Calculated properties

Mg2PtCu [Cmmm], fixed Mg2PtPd cell
functional: DFT-LDA
calculated band gap: 0.0 eV

Ag4S3O3 [P1]
functional: DFT (r2SCAN)
first-shell O bond distance (max.): 2.101 Å

Al2Te3 [R-3m]
functional: r²SCAN+rVV10
calculated band gap: 0.0 eV
experiment: Al2Te3 (hexagonal, P63mc): band gap = 2.3 eV

Rh2ZnIn [P4/mmm]
functional: hybrid DFT (HSE06)
min. optical phonon freq. at Γ (imag. as negative): 135.6 cm^-1